DFT results

[GGA-PBEsol] stannite Ag2CdGeSe4(001) surface: ionization potential = 5.10 eV
[r²SCAN] Co3Ge in Cmcm: net magnetization = 1.05 μ_B/atom
[r2SCAN+rVV10] Ra5Sb4Te3 in R-3m: formation enthalpy = -1.35 eV per atom
[r2SCAN+rVV10] Be2GeTe4 in I-4: shear modulus = 30 GPa, Young's modulus of elasticity = 74 GPa
[r²SCAN] CaMn2P2(10-12) surface in P-3m1: surface energy σ = 1.08 J/m²
[r²SCAN] V2W in P-3m1, (21-30) surface: work function φ = 4.44 eV
[r²SCAN] Ba5SrPb2Ti3SnO18 in P1: crystallographic density Dx = 6.91 g/cm^3, E_coh per atom = 5.60 eV per atom
[r2SCAN+rVV10] In3SbAs2 in Cmc21: mean atomic volume = 30.1 A^3/atom
[r2SCAN+rVV10] Pb3Zr2TiO12(100) surface in Pc: EA (semi-local DFT) = 7.13 eV, ionization potential (semilocal DFT) = 8.02 eV
[r²SCAN] BiHf23O48 in Cm: mean atomic volume = 11.2 A^3/atom
[r²SCAN] Ta6Au5C4 in P63/mmc: shear modulus = 91 GPa, Young's modulus of elasticity = 239 GPa
[r²SCAN] cadmium silicon arsenide in Pca21: formation enthalpy = -0.20 eV per atom; vs experiment: CdSiAs2 (I-42d): formation enthalpy -74.5 kJ/mol, or -0.193 eV/atom
[r2SCAN+rVV10] Sc2In2C in P-3m1: crystallographic density Dx = 5.71 g/cm^3, formation energy with respect to competing phases = -18 meV/atom, E_coh per atom = 4.88 eV per atom, DOS at EF = 0.47 per eV per atom
[the study of adsorption in HSE06 (starting from r2SCAN's structures)] HgCd2ZnSe4(102) surface in I-42m: Ead of O using HSE06 = 2.41 eV, Ead of S using HSE06 = 0.95 eV, HSE06 adsorption energy difference ΔE_O* − ΔE_S* = 1.46 eV
[r²SCAN] LiGaSe2 in Pna21: shear modulus = 19 GPa, Young's modulus of elasticity = 50 GPa
[an optimally tuned hybrid (PBE-based, with a spin-orbit correction)] NaBiSe2 in R-3m: calculated energy difference ΔEg between the smallest direct and fundamental band gaps using the optimally tuned (OT) hybrid = 0.07 eV